DFT results

| compound | case | theory | remark | result |
|---|---|---|---|---|
| otherwise H-covered 4H-SiC(0001) with bilayer steps | reaction C2H4(g) → C2H4* (addition to dangling bonds; one C atom bonds to each site) at an atom of a step's edge and a top atom bonded to it (bare C and bare Si), 2.62 nm² cell | r2SCAN+rVV10 | - | zero-point vibrational energy (ZPVE) correction to the adsorption energy of the reactant before it reacts 0.08 eV; zero-point correction to ΔE_rxn, from the separated reactants to the product 0.16 eV |
| fluorinated monoclinic ZrO2(-111), with 18.0 F per nm² | etch step HCl(g) → Cl (on 1 Zr) + H (on 1 O) (HCl splitting its H-Cl bond, starting over Zr and O), periodic slab with a lateral area of 1.33 nm² | r2SCAN+rVV10 | the surface is metastable, as it has a lower form | zero-point vibrational energy (ZPVE) correction to the pre-reaction adsorption energy 0.05 eV; zero-point vibrational energy (ZPVE) contribution to the reaction energy from isolated reactants to product 0.14 eV |
| H-terminated Si(100)-(2×1) with one H per dimer atom | reaction Si-H* + RuCp2 → Si-Ru(C5H5)* + CpH (ligand exchange on a hydrogen-ended surface), 1.18 nm² slab cell | r2SCAN+rVV10 | - | zero-point vibrational energy (ZPVE) correction to the adsorption energy of the reactant before it reacts 0.01 eV; change in zero-point energy from the separated reactants to the separated products 0.01 eV |
| clean Ir(111) | reaction BH3 → BH2* + H* (dissociative adsorption), 1.02 nm² slab cell | r2SCAN+rVV10 | - | zero-point vibrational energy (ZPVE) correction to the adsorption energy of the reactant before it reacts 0.00 eV |
| α-cristobalite SiO2(101) surface with a single-silanol density of 4.9 nm⁻² | reaction O-SiH(NMe2)2* + NH3 → O-SiH(NH2)(NMe2)* + HNMe2 (co-reactant's ligand exchange; following O-H* + SiH(NMe2)3 → O-SiH(NMe2)2* + HNMe2; the grafted Si is bonded to one O of the surface), 1.63 nm² slab cell | r2SCAN+rVV10 | - | zero-point vibrational energy (ZPVE) correction to the adsorption energy of the reactant before it reacts 0.11 eV; change in zero-point energy from the separated reactants to the separated products 0.07 eV |
| Si0.5Ge0.5(100)-(2×1) with its dimer atoms each bearing one F | etch step F2(g) → F (on a further Si) + F (on its neighbour Ge and a further Si), with the surface's Ge-Si parted (the first reaction of F2 near the Ge-Ge back bond of (*Ge)2GeF2; once the site has reacted with 1 F2), lateral cell area of 1.22 nm² | r2SCAN+rVV10 | one random arrangement of the alloy | ΔZPE_ads (before reaction) 0.02 eV; change in zero-point energy from the separated reactants to the product 0.05 eV |
| anatase TiO2(001) with a terminal hydroxyl coverage of 4.7 OH/nm² | reaction O-Ti(OiPr)3* + H2O → O-Ti(OH)(OiPr)2* + iPrOH (co-reactant's ligand exchange; following O-H* + Ti(OiPr)4 → O-Ti(OiPr)3* + iPrOH; the grafted Ti is bonded to one O and one OH of the surface), 1.28 nm² slab cell | r2SCAN+rVV10 | - | zero-point vibrational energy (ZPVE) correction to the adsorption energy of the reactant before it reacts 0.11 eV |
| hydroxylated (111) surface of bixbyite-type In2O3, bearing 3.4 bridging OH groups per square nanometre | reaction O-H* + SiMe3(NMe2) → O-SiMe3* + HNMe2 (first ligand exchange), 1.78 nm² slab cell | r2SCAN+rVV10 | - | zero-point vibrational energy (ZPVE) correction to the adsorption energy of the reactant before it reacts 0.00 eV; change in zero-point energy from the separated reactants to the separated products 0.08 eV |
| fluorinated α-Al2O3(1-102), with 8.2 terminal F and 8.2 bridging F per nm² | etch step *AlF3 + HF(g) → *AlF3-F + H (on 1 O) (HF splitting its H-F bond), 1.22 nm² cell | r2SCAN+rVV10 | the surface is metastable, as it has a lower form | zero-point vibrational energy (ZPVE) correction to the pre-reaction adsorption energy 0.07 eV |
| otherwise clean GaN(11-20) | reaction NH3(g) + CH3* → NH2* + CH4(g) (exchange with a surface group; the molecule's H atom bonds to the surface group's C atom, and the rest of the molecule stays on the surface) at a surface Ga atom, a neighbouring N bears H, 1.14 nm² cell | r2SCAN+rVV10 | - | zero-point vibrational energy (ZPVE) correction to the adsorption energy of the reactant before it reacts 0.14 eV; change in zero-point energy from the separated reactants to the separated products -0.01 eV |
| bare (010) face of alpha-phase MoO3 | ligand transfer O* + Hacnac → O-H* + acnac* (acnac = 4-iminopent-2-en-2-olate), which hands acnac to a top Mo atom (originally bonded to 6 O), lateral cell area of 1.29 nm² | r2SCAN+rVV10 | its electronic state is in doubt; the slab may be too thin | ΔZPE_ads (before reaction) 0 eV |
| a-Si2N2O slab carrying 1.7 NH2, 3.4 OH and 3.4 NH per nm² of surface | etch step (*NH)2(*O)Si(OH) + HF(g) → (*NH)2SiF(OH) + *OH (HF breaking the Si-O back bond, with a neighbouring group of the surface as the proton's relay), at the Si atom initially bonded to two O (1.62, 1.66 Å) and two N (1.70, 1.73 Å), 1.66 Å bond cleaved, 1.18 nm² surface cell | r2SCAN+rVV10 | one patch of a glass that a learned potential made; one site of one small amorphous model; the surface is metastable, as it has a lower form | zero-point vibrational energy (ZPVE) correction to the pre-reaction adsorption energy 0.08 eV |